{"formula": "CaScPt2Ga intermetallic", "sg": "I-4m2", "xc": "DFT-r2SCAN", "Bader volume averaged over Ca sites [Å³]": 14.0, "Bader volume averaged over Sc sites [Å³]": 10.9, "Bader volume averaged over Pt sites [Å³]": 29.5, "Bader volume averaged over Ga sites [Å³]": 17.3}
{"formula": "LaMg5 intermetallic", "sg": "P6/mmm", "xc": "DFT-r2SCAN", "imaginary part of the interband dielectric function at 3 eV": 10, "imaginary part of the interband dielectric function at 5 eV": 2.1}